Simulation summary

Crystal, Case, Functional, Remark, Minimum energy thermochemically required for the reaction at 0 K [eV]
CF₂Br⁺ formation from an isolated CF₂BrCF₂Br molecule (e⁻ + CF₂BrCF₂Br → CF₂Br + CF₂Br⁺ + 2e⁻), "parent molecule: 1,2-dibromotetrafluoroethane", CCSD(T)//ωB97X-D3(BJ), -, 12.16
H⁻ + C₂F₅⁺ ion-pair channel of gas-phase C₂HF₅ under electron impact, parent molecule: pentafluoroethane, CCSD(T)//ωB97X-D3(BJ), not checked against measurements, 12.95
gas-phase reaction e + RuO₂(OH)₂ → OH⁺ + RuO₂(OH) + 2e, -, ωB97M-V//ωB97X-D3(BJ), not checked against measurements, 15.68
gas-phase reaction e + VCl₃(SH) → SH⁺ + VCl₃ + 2e, -, B2GP-PLYP-D3(BJ)//ωB97X-D3(BJ), not checked against measurements, 12.92
the gas-phase dissociative ionization e⁻ + GePhCl3 → GeCl3 + Ph⁺ + 2 e⁻, -, B2GP-PLYP-D3(BJ)//ωB97X-D3(BJ), not checked against measurements, 12.02
RuF⁻ formation through loss of neutral NH₂ in DEA to gaseous RuF(NH₂), -, B2GP-PLYP-D3(BJ)//ωB97X-D3(BJ), not checked against measurements, 2.04
gas-phase dissociative electron attachment e⁻ + TaMeCl → TaMe + Cl⁻, -, PBE0-D3(BJ)//ωB97X-D3(BJ), not checked against measurements; a ground state's spin is unsure, 1.47
gas-phase dissociative ionization e⁻ + SMe → H2CS⁺ + H + 2 e⁻, parent molecule: methanethiyl radical, CCSD(T)//ωB97X-D3(BJ), not checked against measurements, 11.50
dissociative electron capture by gaseous WCl₃Br to give WCl₂Br + Cl⁻, -, CCSD(T)//ωB97X-D3(BJ), not checked against measurements, 0.23
the gas-phase dissociative ionization e⁻ + GeOBr2 → GeOBr + Br⁺ + 2 e⁻, -, CCSD(T)//ωB97X-D3(BJ), not checked against measurements, 14.44
the gas-phase dissociative electron attachment e⁻ + Y(OMe)3 → Y(OMe)2⁻ + OCH3, -, PBE0-D3(BJ)//ωB97X-D3(BJ), not checked against measurements, 3.77
SiCl₂⁺ + SiH₃O + 2e⁻ channel in electron ionization of gas-phase SiCl₂(OSiH₃), -, PBE0-D3(BJ)//ωB97X-D3(BJ), not checked against measurements, 13.25
dissociative electron capture by gaseous YCl₂ to give YCl + Cl⁻, -, CCSD(T)//ωB97X-D3(BJ), not checked against measurements, 1.27
gas-phase dissociative ionization e⁻ + MnCp2 → MnCp + Cp⁺ + 2 e⁻, -, B2GP-PLYP-D3(BJ)//ωB97X-D3(BJ), not checked against measurements; a ground state's spin is unsure, 10.97
EI fragmentation of gaseous Te(SiH₃) to Te⁺ (Te(SiH₃) + e⁻ → Te⁺ + SiH₃ + 2e⁻), -, ωB97M-V//ωB97X-D3(BJ), not checked against measurements, 11.68
gas-phase ion-pair formation e⁻ + NEtMe → CH3NCHCH3⁺ + H⁻ + e⁻, parent molecule: ethylmethylaminyl radical, r²SCAN-D4//ωB97X-D3(BJ), not checked against measurements, 9.15
F⁻ + CrO₂F⁺ ion-pair channel of gas-phase CrO₂F₂ under electron impact, -, ωB97M-V//ωB97X-D3(BJ), not checked against measurements, 11.93
gas-phase ion-pair formation e⁻ + Cu(OiPr) → Cu⁻ + OiPr⁺ (rearranged) + e⁻, -, ωB97M-V//ωB97X-D3(BJ), not checked against measurements, 7.10
gas-phase ion-pair formation e⁻ + SiF2(NEt2) → SiF(NEt2)⁺ + F⁻ + e⁻, -, r²SCAN-D4//ωB97X-D3(BJ), not checked against measurements, 9.83
gas-phase dissociative electron attachment e⁻ + Sb(vinyl)Cl2 → Sb(vinyl)Cl + Cl⁻, -, CCSD(T)//ωB97X-D3(BJ), not checked against measurements, -0.18
gas-phase dissociative ionization e⁻ + Te(tBu)2 → Te(tBu)⁺ + tBu + 2 e⁻, -, CCSD(T)//ωB97X-D3(BJ), not checked against measurements, 9.96
the gas-phase dissociative electron attachment e⁻ + AlMe2(SiCl3) → AlMe2⁻ + SiCl3, -, CCSD(T)//ωB97X-D3(BJ), not checked against measurements, 2.26
appearance of Cl⁺ from gaseous SnCl₂(OH₂) under electron impact (co-products: SnCl(OH₂) + 2 e⁻), -, B2GP-PLYP-D3(BJ)//ωB97X-D3(BJ), not checked against measurements, 17.03
dissociative electron capture by gaseous RuH(CO)₂ to give Ru(CO)₂ + H⁻, -, PBE0-D3(BJ)//ωB97X-D3(BJ), not checked against measurements, 2.06
gas-phase dissociative electron attachment e⁻ + SnMe3Et → SnMe2Et + CH3⁻, -, r²SCAN-D4//ωB97X-D3(BJ), not checked against measurements, 2.81
dissociative electron capture by gaseous TaF₅(AsH₃) to give TaF₄(AsH₃) + F⁻, -, PBE0-D3(BJ)//ωB97X-D3(BJ), not checked against measurements, 2.81
gas-phase dissociative electron attachment e⁻ + SnMeEt → SnEt⁻ + CH3, -, r²SCAN-D4//ωB97X-D3(BJ), not checked against measurements, 1.07
gas-phase dissociative ionization e⁻ + BH2(NMe3) → BH(NMe3)⁺ + H + 2 e⁻, -, CCSD(T)//ωB97X-D3(BJ), not checked against measurements, 9.80
gas-phase dissociative electron attachment e⁻ + GeH(OMe)3 → GeH(OMe)2⁻ + OCH3, -, B2GP-PLYP-D3(BJ)//ωB97X-D3(BJ), not checked against measurements, 1.89
gas-phase dissociative electron attachment e⁻ + HtBu-amd → (CH3)3CNHC(CH2)NC(CH3)3⁻ + H, "parent molecule: N,N'-di-tert-butylacetamidine", PBE0-D3(BJ)//ωB97X-D3(BJ), not checked against measurements, 2.67
the gas-phase dissociative ionization e⁻ + SiCl3(NMe2) → SiCl3 + NMe2⁺ + 2 e⁻, -, r²SCAN-D4//ωB97X-D3(BJ), "not checked against measurements; a ground state's spin is unsure; the ion is taken intact, though it has a lower isomer", 12.38
Ga(NH₂)₂⁺ formation from gas-phase GaCl(NH₂)₂ (e⁻ + GaCl(NH₂)₂ → Ga(NH₂)₂⁺ + Cl + 2e⁻), -, r²SCAN-D4//ωB97X-D3(BJ), not checked against measurements, 11.24